Simulation summary

| Crystal | Case | Method | Remark | Shift on doping of the fourth-lowest level into which the conduction band edge splits [eV] | Spectral weight of the fourth-lowest level into which the conduction band edge splits [%] | Shift on doping of the fifth-lowest level into which the conduction band edge splits [eV] | Spectral weight of the fifth-lowest level into which the conduction band edge splits [%] |
|---|---|---|---|---|---|---|---|
| 2H-WSe2 (P63/mmc) substitutionally doped with ruthenium to 6.7×10²⁰ cm⁻³ (4.17% of the tungsten sites) | bulk layered crystal, periodic neutral dopants, undoped r2SCAN+rVV10 lattice, site symmetry mm2, no SOC | r2SCAN on r2SCAN+rVV10 geometries | not checked against measurements; another form is close in energy, and other methods may prefer it | 0.070 | 12 | 0.307 | 11 |